## GaN (gallium nitride), Al–vacancy defect pair (AlGa–VGa), charge -1, C1 symmetry, local vibrational mode: the highest of 5, mainly a stretch of N-Al
DFT-r2SCAN results
share of the mode's kinetic energy (on an N 1.81 Å from the defect's Al): 0.74
share of the mode's kinetic energy (on the defect's Al): 0.18

## 2H-tungsten diselenide, P replacing Se (PSe), 2H polytype, at the measured lattice, charge 0, C3v symmetry, local vibrational mode: the highest of 2, 2-fold degenerate
DFT-r2SCAN results
share of the mode's kinetic energy (on the defect's P): 0.86
share of the mode's kinetic energy (on a W 2.40 Å from the defect's P, the higher in share of 2 such): 0.05
share of the mode's kinetic energy (on a W 2.40 Å from the defect's P, the lower in share of 2 such): 0.05

## hexagonal La2O3 (P-3m1), Si on La's site next to Si on La's site, charge 0, C1 but nearly Cs symmetry, local vibrational mode: the 2nd highest of 6, mainly a stretch of O-Si
DFT-r2SCAN results
share of the mode's kinetic energy (on an O 1.65 Å from the defect's Si): 0.52
share of the mode's kinetic energy (on the defect's Si with the shorter distance to its nearest O): 0.28
share of the mode's kinetic energy (on an O 1.64 Å from the defect's Si): 0.16
angle of the motion from the c axis (for the defect's Si with the shorter distance to its nearest O): 36 degrees

## 4H-silicon carbide, B–Ga defect pair (BSi–GaSi), 4H polytype, charge -1, C1 symmetry, local vibrational mode: the highest of 3, in a phonon gap
DFT-r2SCAN results
share of the mode's kinetic energy (on a C 1.76 Å from the defect's B): 0.31
share of the mode's kinetic energy (on a C 1.75 Å from the defect's B): 0.14
share of the mode's kinetic energy (on the defect's B): 0.12
share of the mode's kinetic energy (on a nearby C): 0.06
share of the mode's kinetic energy (on a C 1.68 Å from the defect's B): 0.03

## ZnO (zinc oxide), P replacing O (PO), charge 0, Cs symmetry, local vibrational mode: the 3rd highest of 3, in a phonon gap
DFT-r2SCAN results
remark: may depend on the cell's size and k-points
share of the mode's kinetic energy (on the defect's P): 0.54
share of the mode's kinetic energy (on a Zn 2.26 Å from the defect's P): 0.10
share of the mode's kinetic energy (on a Zn 2.25 Å from the defect's P, the higher in share of 2 such): 0.05
share of the mode's kinetic energy (on a Zn 2.25 Å from the defect's P, the lower in share of 2 such): 0.03
angle of the motion from the c axis (for the defect's P): 21 degrees

## zinc-blende GaAs (F-43m), O on As's site next to Zn on Ga's site, charge 0, C3v symmetry, local vibrational mode: the 2nd highest of 2
DFT-r2SCAN results
remark: may lie within the host's longitudinal optical band
share of the mode's kinetic energy (on the defect's O): 0.44
share of the mode's kinetic energy (on a Ga 2.02 Å from the defect's O, the highest in share of 3 such): 0.07
share of the mode's kinetic energy (on a Ga 2.02 Å from the defect's O, the 2nd highest in share of 3 such): 0.07
share of the mode's kinetic energy (on a Ga 2.02 Å from the defect's O, the 3rd highest in share of 3 such): 0.07
angle of the motion from a ⟨111⟩ direction (for the defect's O): 0 degrees

## antiferrodistortive strontium titanate, vacancy–H defect pair (V_{Ti}–H_{i}), charge -3, C1 but nearly Cs symmetry, local vibrational mode: the only one, mainly a stretch of O-H
DFT-r2SCAN results
remark: the perfect host has unstable modes in r2SCAN
share of the mode's kinetic energy (on the defect's H): 0.94
share of the mode's kinetic energy (on an O 0.97 Å from the defect's H): 0.06
angle of the motion from the c axis (for the defect's H): 87 degrees

## monoclinic zirconia (P21/c), Mg–Si defect pair (MgZr–SiZr), charge -2, C1 symmetry, local vibrational mode: the 2nd highest of 3, mainly a stretch of O-Si
DFT-r2SCAN results
remark: the structure may be metastable in r2SCAN
share of the mode's kinetic energy (on an O 1.64 Å from the defect's Si): 0.62
share of the mode's kinetic energy (on the defect's Si): 0.27
share of the mode's kinetic energy (on an O 1.65 Å from the defect's Si): 0.02

## CaF2 (Fm-3m), O on F's site next to a vacancy of F, charge -1, C2v symmetry, local vibrational mode: the 2nd highest of 3
DFT-r2SCAN results
share of the mode's kinetic energy (on the defect's O): 0.60
share of the mode's kinetic energy (on a Ca 2.23 Å from the defect's O, the higher in share of 2 such): 0.04
share of the mode's kinetic energy (on a Ca 2.23 Å from the defect's O, the lower in share of 2 such): 0.04
angle of the motion from a ⟨110⟩ direction (for the defect's O): 1 degrees

## Cu2O (Pn-3m), interstitial H, charge +1, Cs symmetry, local vibrational mode: the 6th highest of 6 found about its light atoms, mostly of atoms other than the defect's H, in a phonon gap
DFT-r2SCAN results
remark: the structure may be metastable in r2SCAN
share of the mode's kinetic energy (on an O 0.98 Å from the defect's H): 0.57
share of the mode's kinetic energy (on a nearby Cu): 0.09
share of the mode's kinetic energy (on the defect's H): 0.04
share of the mode's kinetic energy (on a nearby O, the higher in share of 2 such): 0.02
share of the mode's kinetic energy (on a nearby O, the lower in share of 2 such): 0.02

## zinc-blende GaP (F-43m), Te on P's site next to interstitial H, charge 0, C3v symmetry, local vibrational mode: the 2nd highest of 2, a bend or wag of H across its bond to Ga, 2-fold degenerate
DFT-r2SCAN results
remark: the cell may be too small
share of the mode's kinetic energy (on the defect's H): 0.97

## zinc-blende InP (F-43m), interstitial O, charge 0, C1 but nearly Cs symmetry, local vibrational mode: the highest of 5 found about its light atoms, mainly a stretch of P-O
DFT-r2SCAN results
remark: the defect has a further local mode, which wasn't calculated
share of the mode's kinetic energy (on the defect's O): 0.74
share of the mode's kinetic energy (on a P 1.58 Å from the defect's O): 0.25
angle of the motion from a ⟨111⟩ direction (for the defect's O): 11 degrees

## AlN (aluminum nitride), vacancy–H defect pair (V_{N}–H_{i}), charge -1, C1 but nearly Cs symmetry, local vibrational mode: the highest of 3
DFT-r2SCAN results
share of the mode's kinetic energy (on the defect's H): 0.98
angle of the motion from the c axis (for the defect's H): 89 degrees

## zircon-type ZrSiO4, N–P defect pair (NO–PSi), charge +1, Cs symmetry, local vibrational mode: the only one
DFT-r2SCAN results
remark: may lie within the host's longitudinal optical band
share of the mode's kinetic energy (on the defect's P): 0.28
share of the mode's kinetic energy (on an O 1.54 Å from the defect's P, the highest in share of 3 such): 0.19
share of the mode's kinetic energy (on an O 1.54 Å from the defect's P, the 2nd highest in share of 3 such): 0.11
share of the mode's kinetic energy (on an O 1.54 Å from the defect's P, the 3rd highest in share of 3 such): 0.11
share of the mode's kinetic energy (on the defect's N): 0.04
angle of the motion from the c axis (for the defect's P): 15 degrees

## cubic BAs (F-43m), Be on B's site next to interstitial H, charge 0, Cs symmetry, local vibrational mode: the 4th highest of 5, a bend or wag of H across its bonds to Be and As, in a phonon gap
DFT-r2SCAN results
share of the mode's kinetic energy (on the defect's H): 0.83
share of the mode's kinetic energy (on a nearby B, the higher in share of 2 such): 0.05
share of the mode's kinetic energy (on a nearby B, the lower in share of 2 such): 0.05
angle of the motion from a ⟨110⟩ direction (for the defect's H): 0 degrees

## HfO2 (Pca21), interstitial O next to interstitial O, charge 0, at a 3-fold site of O, C1 symmetry, local vibrational mode: the 2nd highest of 2, mainly a stretch of O-O
DFT-r2SCAN results
share of the mode's kinetic energy (on an O 1.46 Å from the defect's O): 0.55
share of the mode's kinetic energy (on the other of the defect's two O): 0.42

## MgO (Fm-3m), B on Mg's site, charge +1, C3v symmetry, local vibrational mode: the 3rd highest of 3
DFT-r2SCAN results
share of the mode's kinetic energy (on the defect's B): 0.55
share of the mode's kinetic energy (on an O 1.41 Å from the defect's B, the highest in share of 3 such): 0.09
share of the mode's kinetic energy (on an O 1.41 Å from the defect's B, the 2nd highest in share of 3 such): 0.08
share of the mode's kinetic energy (on an O 1.41 Å from the defect's B, the 3rd highest in share of 3 such): 0.08
angle of the motion from a ⟨111⟩ direction (for the defect's B): 0 degrees

## Ge (germanium), N–O defect pair (N_{Ge}–O_{i}), at the measured lattice, charge 0, C1 symmetry, local vibrational mode: the 4th highest of 4
DFT-r2SCAN results
remark: the cell may be too small
share of the mode's kinetic energy (on the defect's O): 0.54
share of the mode's kinetic energy (on a Ge 1.76 Å from the defect's O): 0.21
share of the mode's kinetic energy (on a Ge 1.80 Å from the defect's O): 0.21
share of the mode's kinetic energy (on the defect's N): 0.03
angle of the motion from a ⟨111⟩ direction (for the defect's O): 17 degrees

## CdTe (cadmium telluride), vacancy–H defect pair (V_{Te}–H_{i}), charge -1, C2v symmetry, local vibrational mode: the highest of 3, an asymmetric Cd-H-Cd stretch
DFT-r2SCAN results
remark: the cell may be too small
share of the mode's kinetic energy (on the defect's H): 1
angle of the motion from a ⟨110⟩ direction (for the defect's H): 0 degrees

## beta-Si3N4 (P63/m), Mg on Si's site next to Si on N's site, charge -1, C1 symmetry, local vibrational mode: the 4th highest of 6, mostly of atoms other than the defect's Mg, in a phonon gap
DFT-r2SCAN results
remark: the structure may be metastable in r2SCAN
share of the mode's kinetic energy (on an N 1.92 Å from the defect's Mg): 0.42
share of the mode's kinetic energy (on a nearby Si, the higher in share of 2 such): 0.16
share of the mode's kinetic energy (on a nearby Si, the lower in share of 2 such): 0.11
share of the mode's kinetic energy (on an N 2.50 Å from the defect's Mg): 0.06
share of the mode's kinetic energy (on the defect's Mg): 0.04

## rhombohedral lanthanum aluminate (R-3c), H–H defect pair (H_{i}–H_{i}), charge 0, Ci symmetry, local vibrational mode: the highest of 5, mainly a stretch of H-H
DFT-r2SCAN results
share of the mode's kinetic energy (on one of the defect's two H): 0.50
share of the mode's kinetic energy (on the other of the defect's two H): 0.50
angle of the motion from the c axis (for the other of the defect's two H): 55 degrees

## molybdenite (molybdenum disulfide) (P63/mmc), Cl–O defect pair (ClS–OS), 2H polytype, at the measured lattice, charge +1, C3v symmetry, local vibrational mode: the highest of 3
DFT-r2SCAN results
share of the mode's kinetic energy (on the defect's O): 0.80
share of the mode's kinetic energy (on a Mo 2.05 Å from the defect's O, the highest in share of 3 such): 0.04
share of the mode's kinetic energy (on a Mo 2.05 Å from the defect's O, the 2nd highest in share of 3 such): 0.04
share of the mode's kinetic energy (on a Mo 2.05 Å from the defect's O, the 3rd highest in share of 3 such): 0.04
share of the mode's kinetic energy (on a nearby Cl): 0.02
angle of the motion from the c axis (for the defect's O): 0 degrees

## CuAu-I ordered In0.5Ga0.5As, Si–Zn defect pair (SiGa–ZnGa), In and Ga in alternate (001) planes (the real alloy is mostly random), charge 0, Cs symmetry, local vibrational mode: the 2nd highest of 3, mainly a stretch of As-Si
DFT-r2SCAN results
share of the mode's kinetic energy (on the defect's Si): 0.82
share of the mode's kinetic energy (on an As 2.42 Å from the defect's Si, the higher in share of 2 such): 0.10
share of the mode's kinetic energy (on an As 2.41 Å from the defect's Si): 0.03
share of the mode's kinetic energy (on an As 2.42 Å from the defect's Si, the lower in share of 2 such): 0.02
angle of the motion from the c axis (for the defect's Si): 57 degrees

## zinc-blende Si0.5Ge0.5 (F-43m), B–vacancy defect pair (BSi–VSi), an ordered alloy, charge 0, Cs symmetry, local vibrational mode: the 3rd highest of 3, mainly a stretch of Ge-B
DFT-r2SCAN results
remark: the cell may be too small; may depend on the cell's size and k-points
share of the mode's kinetic energy (on the defect's B): 0.90
share of the mode's kinetic energy (on a Ge 2.18 Å from the defect's B): 0.04
angle of the motion from a ⟨111⟩ direction (for the defect's B): 12 degrees